Simulation summary

[DFT (PBE)] LaY2ScO6 (R3, rhombohedral), uniaxially strained by +2% along [11-20], zero transverse strain: mean NN distance = 2.205 Å, shortest center-to-vertex distance in the O coordination polyhedron = 2.120 Å, longest O–X distance (X = first-shell neighbor) = 2.641 Å